Calculated properties

Formula & Case & Method & Minimum Cl-Ir distance [angstrom] & QTAIM (Bader) atomic charge of the Cl solute [e] & Dilation normal to the GB plane relative to the clean GB [angstrom] \\
\hline
Cl at the Σ5 (210)[001] symmetric tilt grain boundary in fcc Ir & substituting for Ir, 6.05 solute atoms per nm² & r2SCAN meta-GGA & 2.37 & -0.37 & 0.46 \\